First-principles data

Calculations on parallel bilayer ZnI2 (CdI2 prototype) in the laterally shifted AbC BcA stacking (sites lettered from the bottom, anions in capitals) with optB86b-vdW (remark: not checked against measurements; sensitive to the choice of valence shells) yield an energy relative to AbC AbC stacking of 5.68 meV per unit cell and an interlayer spacing between the facing atomic planes of 3.522 Å.
Calculations on the Zr_Al-S_N complex in wurtzite AlN in P6_3mc, No. 186 (charge +1, spin 1/2, about Cs symmetry, nucleus: Al with 3 N at 1.85 to 1.86 Å and 1 S at 2.20 Å, 3.75 Å from the atom with the most spin, mean of 2 alike) with DD-PBE0 on HSE06 geometries yield a quadrupole coupling eQVzz/h of ²⁷Al of 12.6 MHz and a net spin on the atom (in its Voronoi cell) of 0.006 electrons.
With r2SCAN+rVV10, we obtain for the etch step *NH + HBr(g) → Br (on 3 Mo) + *NH-H (HBr splitting its H-Br bond; once the site has reacted with 1 HBr) on bare β-Mo2N(001) (1.44 nm² cell) (remark: r2SCAN+rVV10's magnetism here may be an artefact; the saddle covers only a later part of the step; the surface is metastable, as it has a lower form) a Bader charge of the reacting N atom at the transition state of -1.24 e, a Bader charge of the reacting Mo atom at the transition state of 0.91 e, a Bader charge of the reacting Br atom at the transition state of -0.58 e and a Bader charge of the reacting H atom at the transition state of -0.07 e.
Calculations on Ta on Al's site in Al4Sb3As in P-43m (an ordered alloy, with the pure elements as reservoirs) with hybrid DFT (HSE06) (remark: a hybrid suits this metal reservoir poorly; not checked against measurements) yield a formation energy with Fermi level in mid gap of 2.82 eV, a most stable charge with Fermi level in mid gap of 0.00 e, a formation energy with Fermi level at valence band top (charge +1) of 2.36 eV and a formation energy with Fermi level at valence band top (charge 0) of 2.82 eV.
Calculations on SiH2I2 adsorbed on Ru/Si-terminated CsCl-type RuSi(110) precovered with 6.2 CO per nm² (0.97 nm² cell) with optB88-vdW//rev-vdW-DF2 (remark: the same calculation in rev-vdW-DF2 missed its lab check on clean surfaces; it may split as it lands) yield an adsorption energy (negative if bound) of -0.95 eV and a change in adsorption energy from the clean surface (positive if weaker) of 0.77 eV.
Calculations on the bond-breaking step CH3OH* → CH3O* + hydrogen adatom on rhodium (211) with a preadsorbed CO density of 9.4 nm⁻² (1.07 nm² cell) with rev-vdW-DF2 (remark: not checked against measurements) yield a reaction energy (each species adsorbed separately) of 0.24 eV.
With G0W0@ωB97X-D3(BJ)//ωB97X-D3(BJ), we obtain for gaseous CoMe(CO) (name: carbonyl(methyl)cobalt) (remark: not checked against measurements) a binding energy of occupied level 1 (counted from the highest, with levels of like energy grouped) of 8.5 eV, a binding energy of occupied level 2 (counted from the highest, with levels of like energy grouped) of 8.6 eV, a binding energy of occupied level 3 (counted from the highest, with levels of like energy grouped) of 8.8 eV, a binding energy of occupied level 4 (counted from the highest, with levels of like energy grouped) of 9.2 eV, a binding energy of occupied level 5 (counted from the highest, with levels of like energy grouped) of 10.0 eV and a binding energy of occupied level 6 (counted from the highest, with levels of like energy grouped) of 10.1 eV.
With PBEsol on r2SCAN+rVV10 geometries, we obtain for perovskite CaTiO3 with 4 Na for Ca and 4 Ta for Ti in 8 formula units (one quasi-random cell, stress-free, space group P1, pseudocubic axes a ≤ b ≤ c) (remark: not checked against measurements) a mean Born effective charge of Ca along a of 2.39 e, a mean Born effective charge of Ca along b of 2.44 e, a mean Born effective charge of Ca along c of 2.39 e, a mean Born effective charge of Na along a of 1.10 e, a mean Born effective charge of Na along b of 1.08 e and a mean Born effective charge of Na along c of 1.12 e.